Computed values

monoclinic Ba₃Ga₂Si₄ in C2/m by r²SCAN -> average volume per atom 26.1 A^3/atom
tetragonal ordered Hf₀.₆Zr₀.₄C in I4/mmm, (110) slab, 9.3 Å film by r²SCAN -> E_vac − EF 3.97 eV
Sr2TaO4 in I4/mmm, (100) surface, 6.0 Å film by HSE06 -> theoretical energy band gap 0.00 eV
monoclinic ordered SiS₀.₅Se₁.₅ in Cm by r²SCAN+D3(BJ) -> theoretical largest Eg near the Fermi energy 2.301 eV, theoretical ε(lowest unoccupied) − ε(highest occupied) 2.301 eV
orthorhombic La₂Cu₂O₅ in Pbam, (010) slab, 10.4 Å film by HSE06 (remark: doubtful) -> E_vac − EF 4.03 eV
orthorhombic FrGaP in Immm, (100) slab, 7.7 Å film by HSE06 -> EA 2.22 eV
La8Bi3Te4Se in R-3m, Sb substituting for Bi, 1 in 6 by r²SCAN -> cell parameter a 9.203 Å, unit-cell parameter c 22.55 Å, mean dopant-site bond length (CN = 6) 3.213 Å, per-atom volume change ΔV/V0 -0.290 %
monoclinic HfZrTiS₆ in Cm, free-standing 2D crystal, 1 layer by optB88-vdW (remark: doubtful: it includes the strain energy of another functional's geometry) -> formation enthalpy -1.64 eV atom⁻¹
tetragonal Sr₄CaZn in P4/mmm by r²SCAN -> wavenumber of the lowest-lying optical phonon at the Brillouin zone centre (negative if imaginary) 36.81 cm-1
orthorhombic LuScO₃ in Pnma, (100) slab, 8.4 Å film by PBEsol -> EA 2.73 eV
tetragonal Fe₂MnGeN in I4/mcm by HSE06 (remark: doubtful: the run may have ended in a false, metastable or unconverged electronic or spin state) -> magnetic moment 0.61 μB/atom
orthorhombic HfAs in Cmcm, (001) slab, 4.4 Å film by r²SCAN+SOC -> surface energy per unit area 1.32 J/m^2
Y2PdAs2 in P63mc, (10-10) surface, 14.7 Å film by r²SCAN+D3(BJ) -> mean density of states in a window of roughly ±0.2 eV centred on EF 0.216 states/eV per atom
orthorhombic Ta₂RuCo₃Ni₂ in Cmmm by PBEsol -> B0 261 GPa
monoclinic Mo₂Re₂S₇Se in Pm, neutral molybdenum vacancy (next to 5 S and 1 Se), 24-atom cell by rev-vdW-DF2 -> mean density of states in a window of roughly ±0.4 eV centred on EF 0.490 states/eV per atom
beta-Li₃TaO₄, tin substitutional on tantalum, 1 in 4 by r²SCAN -> cell parameter a 8.502 Å, length of lattice vector b 8.496 Å, unit-cell parameter c 9.356 Å, mean dopant-site bond length (CN = 6) 2.061 Å, per-atom volume change ΔV/V0 1.081 %
tetragonal Zr₅Te₄ in I4/m, sodium substitutional on zirconium (12-fold site), 1 in 15 by HSE06 -> mean density of states in a window of roughly ±0.4 eV centred on EF 0.477 states/eV per atom
ZrTi3Pt4Pd8 in I4/mmm by PET-OMAD-S (machine-learned potential) -> average volume per atom 14.9 A^3/atom
In3Se2S2 in C2/m by PET-OMat-S (machine-learned potential) -> average volume per atom 24.9 A^3/atom
tetragonal ScAg₂In₄ in P4/mmm, cadmium substitutional on indium, 1 in 16 by r²SCAN -> energy of substitution 0.11 eV
orthorhombic ordered AlP₀.₅As₀.₅ in C222, germanium substitutional on arsenic (site 1 of 2), 1 in 12 by r²SCAN+SOC (remark: doubtful: it includes the strain energy of another functional's geometry) -> energy of substitution 2.39 eV
Pd6Sn2Te in P-62m, neutral Sn vacancy, 27-atom cell, from the pure elements by r²SCAN-L (remark: doubtful: it includes the strain energy of another functional's geometry) -> ΔEf 1.57 eV
tetragonal V₄Ru₄Ni₅ in I4/m by HISS -> mean density of states in a window of roughly ±0.4 eV centred on EF 0.538 states/eV per atom
HfSeTe, neutral hafnium vacancy (next to 4 Se and 2 Te) in a sheet, 27-atom cell by HSE12s (remark: doubtful) -> E_vac − E_VBM 5.78 eV
CdAt3 in C2, neutral At vacancy (site 2 of 4), 32-atom cell, Cd-rich by PBEsol -> ΔEf 0.60 eV
CoAg2Cu3 in P-3m1, (11-20) surface, 8.0 Å film by r²SCAN -> surface energy per unit area 1.25 J/m^2
rhombohedral SrHfP₂ in R3m by LDA (remark: doubtful: it includes the strain energy of another functional's geometry) -> formation enthalpy -1.22 eV atom⁻¹
tetragonal Ba₉SrCa₂ in P4/mmm, neutral antisite barium on the calcium sublattice, 24-atom cell by PBEsol -> mean density of states in a window of roughly ±0.4 eV centred on EF 1.391 states/eV per atom
tetragonal SrIr₂As₂ in I4/mmm, (100) slab, 8.1 Å film by TM (remark: doubtful: it includes the strain energy of another functional's geometry) -> surface energy per unit area 1.18 J/m^2
IrSn₄, (100)-oriented film, about 13 Å thick, with Pb for the outermost Sn by PBEsol -> nearest-neighbor distance averaged over all atoms 2.690 Å, thickness d from the bottommost to the topmost atom 12.01 Å, shortest interatomic distance between a substituted site and the remainder of the film 2.684 Å
TaPd in P4/mmm by r²SCAN -> theoretical energy band gap 0.00 eV
tetragonal CuAuAl₂Se₄ in I-4 by SCAN -> formation enthalpy -0.63 eV atom⁻¹